Simulation summary

r²SCAN predicts that the tantalum ruthenium arsenide TaRuAs [F-43m] has a density of 11.31 g/cm³, a mean distance to the nearest neighbour of 2.572 Å, a lattice constant a of 5.940 Å and a mean distance from the As site to its 4 nearest neighbours of 2.572 Å.
r2SCAN+rVV10 gives the calcium manganese bromide CaMnBr6 [C2] a density of 3.952 g/cm³, a mean distance to the nearest neighbour of 2.507 Å, a lattice constant a of 6.792 Å, a lattice constant b of 11.75 Å, a lattice constant c of 6.458 Å and a β of the conventional cell of 110.5 °.
r²SCAN predicts that O4PSc [P2_1/c] has a density of 4.195 g/cm³, a mean distance to the nearest neighbour of 1.736 Å, a lattice constant a of 5.174 Å, a lattice constant b of 4.453 Å, a lattice constant c of 5.056 Å and a β of the conventional cell of 108.0 °. Experiment gives O4PSc (tetragonal, I41/amd) a density of 3.7 g/cm³.
r²SCAN gives body-centered cubic W (+0.75% uniaxial strain along [110]) a density of 19.14 g/cm³, a mean distance to the nearest neighbour of 2.738 Å, a shortest distance from W to its first shell of neighbours of 2.738 Å, a longest distance from W to its first shell of neighbours of 2.756 Å and a mean transverse strain of -0.228 %. As measured, unstrained W (cubic, Im-3m) has a density of 19.3 g/cm³.